Calculated properties

N dopant at the O site of amorphous In-Zn-O with cation ratio In:Zn = 5:1, at the oxygen site bound to zinc at 1.97 and 2.01 Å and to indium at 2.16 and 2.18 Å prior to defect formation by DD-PBE0 (remark: a learned potential made the glass; not checked against measurements, and a related check on crystals missed; a single hole may be bound too weakly; one site in one model) => effective two-electron correlation energy (U_eff) -0.44 eV
nitrogen substituting for oxygen in amorphous indium gallium zinc oxide (In:Ga:Zn = 2:1:2), where the host O had bonds of 1.80 Å to Ga, 1.96 Å to Zn and 2.10 Å to In by r2SCAN (remark: a learned potential made the glass; not checked against measurements, and a related check on crystals missed; a single hole may be bound too weakly; one site in one model) => effective two-electron correlation energy (U_eff) 0.88 eV
C dangling bond (backed by three Si, a C adatom over a second-layer C) near the interface of SiO2 on the polar faces of 4H-SiC, d = 0.4 Å into a-SiO2 from interface 1, 4H-SiC(0001) Si face / a-SiO2 by HSE06 (remark: one site in one model; this method missed its lab check) => U_eff (q = 0) 0.78 eV
interstitial O in amorphous InGaZnO4 of low density (5.24 g/cm³), at a site where it rests at charge 0 as a peroxide ion, with O bonded to Ga at 1.99 Å, In at 2.21 Å, and O bonded to Zn at 2.07 Å, In at 2.25 Å, Zn at 2.29 Å by HISS (remark: a learned potential made the glass; not checked against measurements, and a related check on crystals missed; a single hole may be bound too weakly; one site in one model; includes a lasting rearrangement of the glass; a lower form of another sort isn't counted) => effective two-electron correlation energy (U_eff) -1.70 eV
one N atom replacing one O atom in a-Ga2O3, Ga–O bond distances of 1.83, 1.91 and 1.92 Å at this oxygen site before the defect is introduced by DD-PBE0 (remark: a learned potential made the glass; not checked against measurements, and a related check on crystals missed; a single hole may be bound too weakly; one site in one model) => effective two-electron correlation energy (U_eff) 0.78 eV
O_i defect in amorphous Ga-Zn oxide, cation ratio Ga:Zn = 1:1, site hosting a peroxide anion at net defect charge 0, cation–O distances 1.88 Å (Ga) and 1.99 Å (Zn) for one atom, 1.98 and 1.98 Å (both Zn) for the other by DD-PBE0 (remark: a learned potential made the glass; not checked against measurements, and a related check on crystals missed; a single hole may be bound too weakly; one site in one model) => effective two-electron correlation energy (U_eff) -0.69 eV
O vacancy near the interface of HfO2 on SiO2 on Si(110), 0.6 Å into the amorphous SiO2 from interface 2, the first interface of SiO2 with HfO2, at a site bonded to 2 Hf + 1 Si by HISS (remark: one site in one model; not converged with the cell's size; the same calculation in HSE06 missed its lab check) => U_eff (q = +1) -0.75 eV
SiO2 layer on Si(110), Si dangling bond (backed by three Si, a centre of the Pb family) near the interface, at a depth of 0.8 Å in the Si from interface 2 by HISS (remark: one site in one model; the same calculation in HSE06 failed its lab check) => U_eff (q = 0) 1.23 eV